Calculated properties

Nb2BS (P6_3/mmc, hexagonal) by DFT-r2SCAN -> net magnetization 0.00 Bohr magnetons per atom
W4SiO12 (C2/c, monoclinic) by r2SCAN+U -> net magnetization 0.00 Bohr magnetons per atom
Mo2La5O12 (C2, monoclinic) by r2SCAN+U -> net magnetization 0.00 Bohr magnetons per atom
WNb4Ti3C8 (I4/mmm, tetragonal) by DFT-r2SCAN -> net magnetization 0.00 Bohr magnetons per atom